Q: What does r2SCAN+rVV10 give for the ligand transfer F* + TiBr4 → Br* + TiFBr3, which hands Br to a top Si atom (originally bonded to 3 O and 1 F) on low-cristobalite SiO2(101) with 4.9 F per nm² (surface unit cell of 1.63 nm²)?
A: The ZPE(TS) − ZPE(adsorbed state) is -0.02 eV, the ΔZPE of the transition state relative to the separated reactants is -0.01 eV, the ΔZPE of adsorption before reaction is 0.01 eV and the ZPE(separated products) − ZPE(separated reactants) is -0.02 eV.

Task: estimate the r2SCAN+rVV10 result for the reaction Ga(C2H5)3(g) → Ga(C2H5)2* + C2H5* (dissociative adsorption; Ga(C2H5)2 goes to the In adatom and C2H5 to the In rest atom) at an adatom and the nearest rest atom (bare In and bare In) on clean (2×2)-reconstructed InN(0001) with indium adatoms (surface cell area 1.30 nm²).
Answer: change in activation energy on including ZPE, with the adsorbed state as the initial state -0.03 eV, ZPE(TS) − ZPE(separated reactants) -0.04 eV, zero-point correction to E_ads before reaction -0.01 eV and ZPE(product) − ZPE(separated reactants) -0.01 eV

Task: estimate the r2SCAN+rVV10 result for the etch step Cl2(g) → Cl (on 1 Hf and 1 O) + Cl (on 1 Hf), with the surface's Hf-O parted (Cl2 breaking its Cl-Cl bond) on clean (-111) facet of m-HfO2 (surface unit cell of 1.31 nm²) (remark: the saddle covers only a later part of the step).
Answer: ZPE(TS) − ZPE(adsorbed state) 0.01 eV and ΔZPE of the transition state relative to the separated reactants 0.04 eV

Task: estimate the r2SCAN+rVV10 result for the reaction SiH3(g) + H* → SiH4(g) (abstraction by a radical) at a surface Si atom that is rebonded to a step on Si(001)-(2×1)-H surface with SB steps (rebonded) (surface cell area 4.73 nm²) (remark: the surface has already gained unpaired spins).
Answer: change in activation energy on including ZPE, with the adsorbed state as the initial state -0.13 eV and zero-point correction to E_ads before reaction 0.10 eV

Q: What does r2SCAN+rVV10 give for the etch step (*Ge)GeH2F + HF(g) → *GeH + GeH2F2(g) (HF breaking the last Ge-Ge back bond) on hydrogen-terminated germanium (111) with one Ge-H bond per top-layer atom (1.25 nm² supercell)?
A: The ΔE_ZPE, adsorbed reactant to TS is -0.13 eV, the ΔZPE (separated reactants → TS) is -0.06 eV, the ΔZPE for reactant adsorption is 0.07 eV and the zero-point vibrational energy (ZPVE) correction to the reaction energy, with reactants and products at infinite separation is 0.00 eV.

Q: What does r2SCAN+rVV10 give for the etch step SF6(g) → F (on 1 W) + SF5 (on 1 O) (SF6 breaking its S-F bond) on clean (001) facet of m-WO3 (surface unit cell of 1.08 nm²)?
A: The ZPE(TS) − ZPE(adsorbed state) is -0.02 eV, the ΔZPE of the transition state relative to the separated reactants is 0.00 eV, the ΔZPE of adsorption before reaction is 0.02 eV and the ZPVE correction to ΔE_rxn (product relative to separated reactants) is 0.03 eV.

Q: What does r2SCAN+rVV10 give for the reaction NH3 → NH2* + H* (dissociative adsorption) on clean (111) surface of Cu (surface cell area 0.88 nm²)?
A: The change in activation energy on including ZPE, with the adsorbed state as the initial state is -0.23 eV, the ZPE(TS) − ZPE(separated reactants) is -0.14 eV, the zero-point correction to E_ads before reaction is 0.09 eV and the ZPE(product) − ZPE(separated reactants) is -0.07 eV.

Task: estimate the r2SCAN+rVV10 result for the etch step (*N)2(*NH)Si(OH) + H2O(g) → (*N)2Si(OH)2···*NH2 (H2O adding across the Si-N back bond (to *NH), with a neighbouring group of the surface as the proton's relay) on a-Si3N4 surface at coverages of 4.3 nm⁻² for NH2 and 4.3 nm⁻² for NH (at the Si initially bonded to O (1.64 Å) and three N (1.71, 1.79 and 1.86 Å), 1.16 nm² cell) (remark: one patch of a glass that a learned potential made; one site of one small amorphous model; other bonds change too; the surface is metastable, as it has a lower form).
Answer: ΔE_ZPE, adsorbed reactant to TS -0.04 eV and ΔZPE (separated reactants → TS) 0.06 eV

Task: estimate the r2SCAN+rVV10 result for the etch step *GaBr + HBr(g) → *GaBr-Br + H (on 1 As), where Br is shared with Ga (HBr splitting its H-Br bond; once the site has reacted with 1 HBr) on bare (110) surface of GaAs (1.35 nm² supercell) (remark: the molecule first splits at other atoms; the saddle covers only a later part of the step).
Answer: zero-point correction to the activation barrier (from the start of the path) 0.00 eV and ΔZPE (separated reactants → TS) 0.06 eV

Task: estimate the r2SCAN+rVV10 result for the reaction O-H* + SiH2Cl2 → O-SiH2Cl* + HCl (first ligand exchange) on α-Al2O3(0001) bearing 5.1 terminal OH and 5.1 bridging OH per nm² (hydroxylated) (1.37 nm² surface cell) (remark: the saddle covers only part of the step).
Answer: zero-point correction to the activation barrier (from the start of the path) 0.02 eV and ΔZPE (separated reactants → transition state) 0.06 eV

Task: estimate the r2SCAN+rVV10 result for the ligand transfer F* + BCl3 → Cl* + BFCl2, which hands Cl to a top Al atom (originally bonded to 5 F) on AlF3 (amorphous) (surface unit cell of 1.39 nm²) (remark: one site of one small amorphous model).
Answer: ZPE(TS) − ZPE(adsorbed state) -0.01 eV, ΔZPE of the transition state relative to the separated reactants 0.01 eV, ΔZPE of adsorption before reaction 0.02 eV and ZPE(separated products) − ZPE(separated reactants) 0.01 eV

Q: What does r2SCAN+rVV10 give for the reaction NH3 → NH2* + H* (dissociative adsorption) on clean (0001) surface of Ti (surface cell area 1.19 nm²) (remark: r2SCAN+rVV10's magnetism here may be an artefact)?
A: The change in activation energy on including ZPE, with the adsorbed state as the initial state is -0.17 eV, the ZPE(TS) − ZPE(separated reactants) is -0.08 eV, the zero-point correction to E_ads before reaction is 0.09 eV and the ZPE(product) − ZPE(separated reactants) is -0.09 eV.

Q: What does r2SCAN+rVV10 give for the reaction AsH3(g) → AsH2* + H* (dissociative adsorption; AsH2 goes to the Ga rest atom and H to the Ga adatom) at an adatom and the nearest rest atom (bare Ga and bare Ga) on clean GaN(0001)-2×2 with Ga adatoms (1.05 nm² cell)?
A: The change in activation energy on including ZPE, with the adsorbed state as the initial state is -0.12 eV, the ZPE(TS) − ZPE(separated reactants) is -0.04 eV, the zero-point correction to E_ads before reaction is 0.08 eV and the ZPE(product) − ZPE(separated reactants) is 0.04 eV.

Q: What does r2SCAN+rVV10 give for the reaction AsH2C(CH3)3(g) + CH3* → AsHC(CH3)3* + CH4(g) (exchange with a surface group; the molecule's H atom bonds to the surface group's C atom, and the rest of the molecule stays on the surface) at a surface In atom on otherwise bare InP(111)A-(2 × 2) surface (H on an adjacent P, 1.80 nm² surface cell)?
A: The change in activation energy on including ZPE, with the adsorbed state as the initial state is -0.07 eV, the ZPE(TS) − ZPE(separated reactants) is -0.06 eV, the zero-point correction to E_ads before reaction is 0.01 eV and the ZPE contribution to the overall reaction energy, with reactants and products both at infinite separation is 0.04 eV.

Task: estimate the r2SCAN+rVV10 result for the etch step (*Ge)2(*SiF)GeF → the surface without it + GeF2(g) (GeF2 leaving, with its neighbour's F; once the site has reacted with 1 F2) on bare Si0.5Ge0.5(100), with buckled dimers (p(2×2)) (1.22 nm² cell) (remark: it's only for a move to another site; one random arrangement of the alloy; other bonds change too; the saddle covers only part of the step; the saddle may be that of another motion).
Answer: zero-point energy correction to the activation energy -0.08 eV

Q: What does r2SCAN+rVV10 give for the reaction O-H* + Zr(OMe)4 → O-Zr(OMe)3* + MeOH (first ligand exchange) on hydroxylated m-ZrO2(-111) with 4.5 bridging OH per nm² (1.33 nm² surface cell)?
A: The change in zero-point energy from the adsorbed initial state to the transition state is -0.08 eV, the ΔZPE (separated reactants → transition state) is -0.07 eV and the ΔE_ZPE of reaction, separated products minus separated reactants is -0.01 eV.

Task: estimate the r2SCAN+rVV10 result for the reaction Cl* + H* → HCl(g) (recombinative desorption) at two top atoms that face each other across a trough (In-Cl and Sb-H) on otherwise bare InSb(110) (surface cell area 1.80 nm²).
Answer: ΔZPE‡ -0.08 eV and zero-point energy correction to the reaction energy to the separated products -0.02 eV

Q: What does r2SCAN+rVV10 give for the reaction TiCl4 → TiCl3* + Cl* (dissociative adsorption) on bare InAs(110) surface (surface cell area 1.57 nm²)?
A: The change in activation energy on including ZPE, with the adsorbed state as the initial state is 0.00 eV, the ZPE(TS) − ZPE(separated reactants) is 0.00 eV, the zero-point correction to E_ads before reaction is 0.01 eV and the ZPE(product) − ZPE(separated reactants) is 0.00 eV.

Q: What does r2SCAN+rVV10 give for the reaction O-H* + ZrCp(NMe2)3 → O-Zr(C5H5)(NMe2)2* + HNMe2 (first ligand exchange) on hydroxylated β-Ga2O3(010), with 5.8 terminal OH and 5.8 bridging OH per nm² (1.37 nm² cell)?
A: The change in activation energy on including ZPE, with the adsorbed state as the initial state is -0.06 eV, the ZPE(TS) − ZPE(separated reactants) is -0.05 eV, the zero-point correction to E_ads before reaction is 0.01 eV and the ZPE contribution to the overall reaction energy, with reactants and products both at infinite separation is 0.01 eV.

Task: estimate the r2SCAN+rVV10 result for the ligand transfer F* + B(CH3)3 → CH3* + BF(CH3)2, which hands CH3 to a top Al atom (originally bonded to 4 F and 2 O) on amorphous AlOF (1.39 nm² cell) (remark: one site of one small amorphous model; the starting site has a lower form).
Answer: ZPE(TS) − ZPE(adsorbed state) -0.02 eV, ΔZPE of the transition state relative to the separated reactants 0.00 eV, ΔZPE of adsorption before reaction 0.01 eV and ZPE(separated products) − ZPE(separated reactants) 0.02 eV

Q: What does r2SCAN+rVV10 give for the reaction C3H8(g) → CH(CH3)2* + H* (dissociative adsorption; CH(CH3)2 goes to the Al adatom and H to the N rest atom) at an adatom and the nearest rest atom (bare Al and bare N) on clean (2×2)-reconstructed AlN(000-1) with aluminum adatoms (surface cell area 1.00 nm²)?
A: The change in activation energy on including ZPE, with the adsorbed state as the initial state is -0.19 eV, the ZPE(TS) − ZPE(separated reactants) is -0.15 eV, the zero-point correction to E_ads before reaction is 0.03 eV and the ZPE(product) − ZPE(separated reactants) is 0.01 eV.

Task: estimate the r2SCAN+rVV10 result for the reaction Cl* + H* → HCl(g) (recombinative desorption) at neighbouring atoms of two dimers in one row (Ge-Cl and Ge-H) on otherwise clean Ge(001)-2×1, with one P atom as the first atom's partner in its dimer (2.56 nm² cell).
Answer: ΔZPE‡ -0.07 eV and zero-point energy correction to the reaction energy to the separated products -0.06 eV

Task: estimate the r2SCAN+rVV10 result for the reaction OMe* → H2C=O* + H* (ligand's decomposition on a metal; following MeOH → OMe* + H) on clean (111) surface of Pt (surface cell area 1.07 nm²) (remark: its electronic state is in doubt).
Answer: ΔZPE‡ -0.18 eV and zero-point vibrational contribution to the energy of reaction -0.17 eV

Q: What does r2SCAN+rVV10 give for the reaction Ga(C2H5)3(g) → Ga(C2H5)2* + C2H5* (dissociative adsorption; Ga(C2H5)2 goes to the P atom and C2H5 to the Ga atom) at the two atoms of one dimer (bare Ga and bare P) on bare GaP(001)(2×4) mixed-dimer surface (surface cell area 2.36 nm²)?
A: The change in activation energy on including ZPE, with the adsorbed state as the initial state is -0.02 eV, the ZPE(TS) − ZPE(separated reactants) is -0.01 eV, the zero-point correction to E_ads before reaction is 0.01 eV and the ZPE(product) − ZPE(separated reactants) is 0.02 eV.